Computed values

CrTiC2 (space group R-3m), V_Ti[0] defect, 28-atom cell, from the pure elements / MACE-MPA-0 (machine-learned potential) / defect formation energy 5.4 eV
Cu2Zn3Ca (space group P6/mmm) / revPBE / theoretical electronic band gap 0.0 eV